rev-vdW-DF2 run on Cl2NbO [C2] finished: cell volume per atom = 20.3 Å³ per atom
HSE06+D3 run on Be2C2Th [P-3m1] finished: cell volume per atom = 11.5 Å³ per atom
r²SCAN+rVV10 run on MgSe4SiTl2 [I-42m] finished: density = 6.15 g/cm³, energy above the lowest-energy combination of other phases = -1 meV/atom, atomisation energy per atom = 3.55 eV atom⁻¹
r²SCAN+rVV10 run on F6KSb [R-3] finished: lowest zone-centre optical mode frequency = 102 1/cm, frequency of the highest optical mode at the Γ point (LO–TO splitting included) = 688 1/cm
DFT (r2SCAN) run on Li2SnO3 [C2/c] finished: density = 5.15 g/cm³, energy above the lowest-energy combination of other phases = -49 meV/atom, atomisation energy per atom = 4.55 eV atom⁻¹ [experiment: Li2SnO3 (β, C2/c): density 4.98 g/cm³ (single crystal, X-ray density, X-ray diffraction)]
DFT (r2SCAN) run on Al3Cu7Ni2Zn7 [R3m] finished: cell volume per atom = 12.4 Å³ per atom
r²SCAN+rVV10 run on CsRbI3 [Cm] finished: cell volume per atom = 51.2 Å³ per atom
DFT (r2SCAN) run on O7Sm3Ta [C2221] (remark: 4f levels left out) finished: calculated bandgap = 4.05 eV